HSE06 hybrid DFT gives rubidium thallium uranium chloride (Rb2TlUCl8) in P2/m a magnitude of the largest U magnetic moment within atomic spheres of 1.07 Bohr magnetons.
r2SCAN meta-GGA gives Ba3YSb2O9 in P-3m1 an ε_2 at 3 eV excluding the intraband (Drude) term of 0.39 and an ε_2 at 5 eV excluding the intraband (Drude) term of 0.65.
r2SCAN meta-GGA gives the Y-Pt-Ag compound YPtAg in Cmcm a ΔH_f of -0.88 eV/atom.
r2SCAN+U predicts that cesium gadolinium cobalt oxide (CsGdCoO3) in Cmcm has a 3d orbital population per Co atom (occupied states) of 7.2, a band center ε_3d − E_VBM of occupied Co states of -3.37 eV, a 2p orbital population per O atom (occupied states) of 5.1 and a band center ε_2p − E_VBM of occupied O states of -2.67 eV.
r2SCAN meta-GGA gives the Ca-Eu-Pb compound CaEuPb2 in P4/mmm an abs(C_Q) for Eu of 144 MHz, a Eu NQR frequency ν_NQR (highest line) of 43.1 MHz, an electric field gradient V_zz at Pb of -52.8 ×10²¹ V/m² and an asymmetry parameter η of the Pb EFG tensor of 0.17.
r2SCAN meta-GGA gives titanium nitride (Ti6N) in P-31m a resistivity–mean free path product along the worst axis of 25.8 ×10⁻¹⁶ Ω m².
r2SCAN meta-GGA predicts that yttrium vanadium antimonide (YVSb3) in Pbcm has a 5p orbital population per Sb atom (occupied states) of 3.5 and a centre of gravity of the occupied Sb 5p states with respect to the Fermi energy of -3.00 eV.
r2SCAN+rVV10 gives the Ba-Rh-Bi compound Ba2RhBi6 in P-3m1 (remark: metallic, and in good metals electrons carry most of the heat) a bulk-to-shear modulus ratio of 3.94, a compressional wave velocity of 2.55 km/s, a v_t of 1.11 km/s, a v_m of 1.25 km/s, a T_D of 118 K and a lower limit of lattice thermal conductivity of 0.27 W/m-K.
r2SCAN meta-GGA gives barium indium iridium oxide (Ba2InIrO6) in Fm-3m a shortest Ir–O bond length of 1.97 Å, a shortest In–O bond length of 2.14 Å and a shortest Ba–O bond length of 2.91 Å.
r2SCAN+rVV10 shifted to the HSE06 gap gives sodium strontium scandium chloride (NaSrScCl6) in P-31c a long-wavelength limit of the optical refractive index n_∞ of 1.70, an electronic dielectric constant of 2.90, a n at 589 nm of 1.73, a zero-frequency electronic birefringence Δn(0) of 0.019, a birefringence (λ = 589 nm) of 0.019 and a V_d of 37.
r2SCAN meta-GGA gives lithium promethium cobalt hydride (Li2PmCoH8) in P-3m1 an E(VB) − E(VB−1) of 1.05 eV.
r2SCAN meta-GGA gives LiCa2Pt4Si3 in P-4m2 a total DOS at the Fermi energy calculated with SOC of 0.52 per eV per atom and a cohesive energy including spin-orbit coupling of 5.02 eV/atom.
r2SCAN+rVV10 predicts that C10H10Cl4CuN2S in P-1 has an effective mass of holes at an angle of 2° to [110] of 19 m0.
r2SCAN meta-GGA gives the Y-Mg-Ag-Zn compound Y3Mg3Ag2Zn in P-62m a reflectance (λ = 450 nm) of 63 %, a reflectance (λ = 550 nm) of 63 %, a reflectance (λ = 633 nm) of 66 % and a reflectance (λ = 650 nm) of 67 %.
r2SCAN meta-GGA gives lanthanum cerium nitride (LaCe5N6) in C2/m an average volume per atom of 16.7 Å^3/atom.
r2SCAN meta-GGA predicts that hafnium iron cobalt boride (HfFeCoB2) in I-4m2 has an electric field gradient V_zz at Co of 3.79 ×10²¹ V/m², an asymmetry parameter η of the Co EFG tensor of 0.00, an abs(C_Q) for Co of 38.5 MHz, a Co NQR frequency ν_NQR (highest line) of 8.25 MHz, an electric field gradient V_zz at B of -0.20 ×10²¹ V/m² and an asymmetry parameter η of the B EFG tensor of 0.81.